HISS predicts that a silicon dangling bond back-bonded to three oxygen atoms near the interface of SiO₂ with Si(001) (3.1 Å into the amorphous SiO2 from interface 1, total charge 0, reaction: Si-Cl + H2O → Si-OH + HCl) (remark: one path at one site in one model; the products have a lower arrangement; not checked against measurements) has an E_final − [E(isolated neutral passivated site) + E(H₂O, gas)] of -0.18 eV.